Simulation summary

Within r2SCAN meta-GGA, Al on Hf's site in a stack of amorphous HfO2 between TiN(001) electrodes with 5.2 more O per nm² (3.1 Å from the electrode's outer plane at interface 1, in the amorphous HfO2, at a site bonded to 1 N + 7 O, 8.6×10¹³ per cm²) (remark: one site in one model; the defect moves or rebonds away from this site; includes a wider rearrangement of the stack; not checked against measurements) is found to have an E^f with the electron chemical potential at the electrode Fermi level, referred to elemental fcc Al and hcp Hf of 1.95 eV.

Within LAK, substitutional C at the O site in orthorhombic Hf0.5Zr0.5O2 between TiN(111) electrodes with an excess of 5.6 O per nm² (at interface 2, 1.4 Å away from the last atomic plane of the electrode, bonded to 3×Ti and 1×Zr, 6.3×10¹³ cm⁻²) (remark: one site in one model; not checked against measurements) is found to have an energy to form the defect with electrons exchanged at the electrode Fermi level and atoms with graphite and free O2 molecules of 4.39 eV.